Computed values

PET-OMat-S (machine-learned potential) gives a neutral B-on-Zn antisite in Mg6Zn2BN (P4/mmm) (40-atom cell, from the pure elements) a formation energy of 2.13 eV.